{"compound": "La2TeS2", "space_group": "Immm", "system": "at 300 K", "method": "r2SCAN+rVV10", "50% thermal conductivity accumulation frequency [cm^-1]": 59, "90% thermal conductivity accumulation frequency [cm^-1]": 208}
{"compound": "InP3O9", "space_group": "Cc", "system": "holes", "method": "HSE06+SOC", "remark": "The holes are so heavy that they may hop rather than move in bands, which the calculation assumes", "Seebeck coefficient S at T = 600 K and doping concentration 1e+18 cm⁻³ [uV/K]": 794, "Seebeck coefficient S at T = 600 K and doping concentration 1e+19 cm⁻³ [uV/K]": 596, "Seebeck coefficient S at T = 600 K and doping concentration 1e+20 cm⁻³ [uV/K]": 397, "Seebeck coefficient S at T = 600 K and doping concentration 1e+21 cm⁻³ [uV/K]": 202}
{"compound": "monoclinic NbP₂ (niobium diphosphide)", "space_group": "C2/m", "method": "r2SCAN+SOC", "remark": "The undoped crystal's own electrons and holes change the coefficient by 10 μV/K or more up to 10²⁰ per cm³ at 300 K, up to 10²¹ at 600 K and up to 10²¹ at 900 K, and the second set's often at heavier doping and lower temperature too. Those values, of which some even have their sign reversed, hang on the overlap, and on giving electrons and holes the same relaxation time. r2SCAN can close a real gap. HSE06 gives these bands no gap", "undoped conductivity-to-relaxation-time ratio in the third most conductive principal direction at 300 K [×10¹⁸ per Ω m s]": 9.9, "undoped conductivity-to-relaxation-time ratio in the third most conductive principal direction at 600 K [×10¹⁸ per Ω m s]": 12, "undoped conductivity-to-relaxation-time ratio in the third most conductive principal direction at 900 K [×10¹⁸ per Ω m s]": 17}
{"compound": "rhombohedral AsSiTe₃", "space_group": "R-3", "method": "HSE06+SOC", "intrinsic carrier concentration ni at T = 600 K [per cm³]": 7.4e+15, "intrinsic carrier concentration ni at T = 900 K [per cm³]": 3.3e+17}
{"compound": "IrN2", "space_group": "P21/c", "system": "electrons", "method": "HSE06+SOC", "Seebeck coefficient S at T = 900 K and doping concentration 1e+18 cm⁻³ [uV/K]": -337, "Seebeck coefficient S at T = 900 K and doping concentration 1e+19 cm⁻³ [uV/K]": -598, "Seebeck coefficient S at T = 900 K and doping concentration 1e+20 cm⁻³ [uV/K]": -409, "Seebeck coefficient S at T = 900 K and doping concentration 1e+21 cm⁻³ [uV/K]": -220}
{"compound": "ScRhF6", "space_group": "R-3", "system": "electrons", "method": "HSE06+SOC", "Seebeck coefficient S at T = 600 K and doping concentration 1e+18 cm⁻³ [uV/K]": -803, "Seebeck coefficient S at T = 600 K and doping concentration 1e+19 cm⁻³ [uV/K]": -605, "Seebeck coefficient S at T = 600 K and doping concentration 1e+20 cm⁻³ [uV/K]": -406, "Seebeck coefficient S at T = 600 K and doping concentration 1e+21 cm⁻³ [uV/K]": -208}
{"compound": "orthorhombic BeHgTe₂", "space_group": "Pna2₁", "method": "r2SCAN meta-GGA", "NLO coefficient d_powder [pm/V]": 56.7, "d_max for E(2ω) ∥ E(ω) [pm/V]": 120, "Miller's ratio [pm/V]": 0.103}
{"compound": "trigonal La₂O₂Se (lanthanum oxyselenide)", "space_group": "P-3m1", "system": "free holes", "method": "HSE06+SOC", "Seebeck coefficient S at T = 600 K and doping concentration 1e+18 cm⁻³ [uV/K]": 604, "Seebeck coefficient S at T = 600 K and doping concentration 1e+19 cm⁻³ [uV/K]": 407, "Seebeck coefficient S at T = 600 K and doping concentration 1e+20 cm⁻³ [uV/K]": 219, "Seebeck coefficient S at T = 600 K and doping concentration 1e+21 cm⁻³ [uV/K]": 82}
{"compound": "tetragonal CrGeO₆Sn", "space_group": "P4₂nm", "method": "r2SCAN+U", "minimum germanium–oxygen bond distance d_min [Å]": 1.89, "minimum chromium–oxygen bond distance d_min [Å]": 1.91, "minimum tin–oxygen bond distance d_min [Å]": 2.03}
{"compound": "monoclinic IrSiTe", "space_group": "P2₁/c", "system": "T/K = 600", "method": "r2SCAN meta-GGA", "grain-interior phonon thermal conductivity parallel to a at 100 nm grain size [W/(m K)]": 6.4, "b-axis lattice thermal conductivity of a single 100 nm grain [W/(m K)]": 8.3, "lattice thermal conductivity along the c axis within a single 100 nm grain [W/(m K)]": 7.3}
{"compound": "monoclinic CsInP₂O₇ (cesium indium diphosphate)", "space_group": "P2₁/c", "method": "r2SCAN meta-GGA", "wavenumber of the highest-lying longitudinal polar phonon [cm^-1]": 1253}
{"compound": "monoclinic AlIn₃N₄", "space_group": "Cm", "method": "r2SCAN meta-GGA", "remark": "signs depend on the cell's orientation", "frequency-doubling coefficient d33 [pm/V]": 23.5, "frequency-doubling coefficient d32 [pm/V]": 20.9, "frequency-doubling coefficient d12 [pm/V]": 19.8, "frequency-doubling coefficient d31 [pm/V]": -13.0, "frequency-doubling coefficient d11 [pm/V]": 1.26, "frequency-doubling coefficient d13 [pm/V]": 0.43}